| Crystal | System | Theory | Remark | Result |
|---|---|---|---|---|
| Si(100)-(2×1), with one H on each dimer atom | band of the Si-H stretch of SiH bonded to three Si (2 modes per cell) at the reacting site before the step Si-H* + SiMe3Cl → Si-SiMe3* + HCl, 1.2 nm² cell | rev-vdW-DF2 | not checked against measurements | infrared intensity per cell for polarization perpendicular to the surface 34 km/mol |
| α-cristobalite SiO<sub>2</sub>(101) surface with 4.9 single silanol groups per nm² | band of the O-H stretch of OH bonded to Si (2 modes per cell) at the reacting site before the step O-H* + HfCp(NMe2)3 → O-Hf(C5H5)(NMe2)2* + HNMe2, cell covering 1.6 square nanometres | PBEsol | not checked against measurements; rough, from few k-points | infrared intensity per cell, sum of the two in-plane polarizations 790 km/mol |